DFT results

We ran HSE06 on PaOBr (R-3m) and found that its calculated least direct gap is 1.06 eV.

When scandium bromide (R-3) is calculated with HSE06, the calculated least direct gap is 4.38 eV, the calculated band gap with spin-orbit coupling is 4.00 eV and the calculated least direct gap with spin-orbit coupling is 4.30 eV. In the lab, it shows an optical gap of 3.5 eV (p to d band edge, approximate, optical absorption).

When CuFeF6 (Fm-3m) is calculated with HSE06, the calculated least direct gap is 3.17 eV.

We ran HSE06 on Tl2LaAcS4 (P2/m) and found that its calculated least direct gap is 2.85 eV, its calculated band gap with spin-orbit coupling is 2.64 eV and its calculated least direct gap with spin-orbit coupling is 2.80 eV.

We ran HSE06 on Fe4OF7 (Cm) and found that its calculated least direct gap is 2.15 eV.

We ran HSE06 on Rb6Ba4Cu12Se13 (Im-3) and found that its calculated least direct gap is 1.79 eV and its calculated band gap with spin-orbit coupling is 1.75 eV.

When PaFe4P12 (Im-3) is calculated with HSE06, the calculated least direct gap is 1.29 eV.

When Fe2PdI8 (C2/m) is calculated with HSE06, the calculated least direct gap is 1.84 eV and the calculated band gap with spin-orbit coupling is 1.75 eV.